compound & case & theory & remark & result \\
\hline
F-terminated m-HfO2(-111) (18.3 F nm⁻²) & surface Hf atom (bonded to 3 O, 4 F and H; 2.1 Å below the adsorbate-free surface's top heavy atom) beside intact adsorbed SiH2(NHtBu)2, coverage 0.76 per nm² & r2SCAN ΔSCF on r2SCAN+rVV10 geometries & its lab check passed, but had no case like this; the surface is metastable, as it has a lower form; a bond of the surface opens; less sure, as electrons probably drifted into a level that the hole pulls down; less sure for a transition metal in a compound & Hf 4f7/2 binding energy shift relative to the substrate peak 0.50 eV; final-state component of the Hf 4f7/2 CLS (referenced to the substrate line) -0.08 eV \\
the reaction CH3C(CH3)O* → CH3C(CH2)O* + H* on W(110) & - & harmonic transition-state theory on optB88-vdW//rev-vdW-DF2 & the same calculation in rev-vdW-DF2 missed its lab check on barriers & log10 of the forward rate constant in s⁻¹ at 200 °C 8.0; log10 of the forward rate constant in s⁻¹ at 300 °C 8.8; log10 of the forward rate constant in s⁻¹ at 400 °C 9.5; log10 of the reverse rate coefficient in s⁻¹ per surface site at 300 °C, for unit coverages of the reacting species 3.1; reactive sticking coefficient at 300 °C (log10) 0.0 \\
Si at the Σ5 (001) twist boundary in face-centred cubic Cu & substituting for Cu 1.1 Å from the boundary plane, one solute atom per 0.64 nm² & r2SCAN & this method missed its lab check & energy change on moving the solute from a substitutional site in bulk Cu to the segregation site -0.14 eV \\
water-induced Ge–Si bond scission in aqueous GeH2F-SiH3 (a molecular model of SiGe) & 3 further explicit waters, in pure water, direct path with no adduct & ωB97M-V/SMD//B3LYP-D4 & this method missed its lab check & electronic energy change on forming the reactant complex from the isolated reactants -24.8 kJ/mol; electronic energy of the transition state relative to the separated reactants, Ge-O forms, Ge-Si breaks and 3 H transfers 129.9 kJ/mol; electronic energy of the exit-channel complex relative to the separated-reactant asymptote -40.9 kJ/mol \\